Calculated properties

[r²SCAN] Ba3GaWN5 [C2/m, #12], NM calculation: crystal density = 6.59 g/cm3, crystal binding energy relative to isolated atoms = 5.04 eV/atom
[r²SCAN+rVV10] Ag2CdGeTe4 [P-42m, #111]: crystal density = 5.97 g/cm3, energy above the lowest-energy combination of other phases = 33 meV atom⁻¹, crystal binding energy relative to isolated atoms = 2.86 eV/atom, density of states at the Fermi energy = 0.13 per eV per atom
[r²SCAN] Ba4Mn2TaSbO11F [Cm]: crystal density = 6.99 g/cm3, energy above the lowest-energy combination of other phases = 12 meV atom⁻¹, crystal binding energy relative to isolated atoms = 5.68 eV/atom
[PBEsol] NiPdCu2 [P4/mmm, #123]: crystal density = 10.16 g/cm3, energy above the lowest-energy combination of other phases = 69 meV atom⁻¹, density of states at the Fermi energy = 0.80 per eV per atom
[r²SCAN] Mn2FeNi9 [P-3m1, #164]: crystal density = 8.69 g/cm3, energy above the lowest-energy combination of other phases = -2 meV atom⁻¹, crystal binding energy relative to isolated atoms = 4.61 eV/atom, density of states at the Fermi energy = 0.41 per eV per atom
[r²SCAN+rVV10] RuSiO6 [P-1, #2]: crystal density = 3.61 g/cm3, energy above the lowest-energy combination of other phases = 67 meV atom⁻¹, crystal binding energy relative to isolated atoms = 5.14 eV/atom
[r²SCAN] Ti2Cr2GaC3 [P6_3/mmc, #194]: crystal density = 5.74 g/cm3, energy above the lowest-energy combination of other phases = -35 meV atom⁻¹, crystal binding energy relative to isolated atoms = 5.83 eV/atom, density of states at the Fermi energy = 0.32 per eV per atom
[r²SCAN] B3O3N [P6_3/mmc, #194]: crystal density = 2.34 g/cm3, energy above the lowest-energy combination of other phases = 82 meV atom⁻¹, crystal binding energy relative to isolated atoms = 6.68 eV/atom
[r²SCAN] B2 iron rhodium: crystal density = 9.84 g/cm3, energy above the lowest-energy combination of other phases = -33 meV atom⁻¹, crystal binding energy relative to isolated atoms = 5.29 eV/atom, density of states at the Fermi energy = 0.86 per eV per atom
[r²SCAN] CaY2Ag2O5 [C2/m, #12]: crystal density = 5.35 g/cm3, energy above the lowest-energy combination of other phases = 9 meV atom⁻¹, crystal binding energy relative to isolated atoms = 5.65 eV/atom
[r²SCAN+rVV10] BiMnRhSe4 [P2_1/m, #11]: crystal density = 6.69 g/cm3, energy above the lowest-energy combination of other phases = 122 meV atom⁻¹, crystal binding energy relative to isolated atoms = 3.73 eV/atom
[r²SCAN+U+rVV10] Mg2GeSiO6 [I4_1/acd, #142], NM calculation: crystal density = 4.10 g/cm3